Simulation summary

* amorphous In-Ga-Zn oxide (In:Ga:Zn = 1:4:1), O atom (bonded to 2 Ga and 1 Zn at 1.84 to 2.08 Å), defect-free, quenched sample 4: LAK on r2SCAN geometries (remark: such values missed their lab check; a learned potential made the glass) quadrupole coupling C_Q of ¹⁷O 4.92 MHz
* a-Ga-Zn-O (cation ratio Ga:Zn = 2:1), O atom (bonded to 2 Ga and 1 Zn; 2.47 Å from the defect) at interstitial H (charge -1; as H on metal; nearest metals Ga at 1.6 Å, Zn at 2.1 Å, Ga at 2.3 Å, Ga at 2.9 Å and Ga at 3.1 Å): LAK on r2SCAN geometries (remark: such values missed their lab check; a learned potential made the glass; usually not the lowest form at this charge; includes a lasting rearrangement of the glass) quadrupole coupling C_Q of ¹⁷O 4.99 MHz
* a-In-Ga-O (cation ratio In:Ga = 1:5), O atom (bonded to 3 Ga at 1.88 to 2.07 Å), quenched structure 3, no defects: r2SCAN with semicore states (remark: such values missed their lab check; a learned potential made the glass) quadrupole coupling C_Q of ¹⁷O 5.37 MHz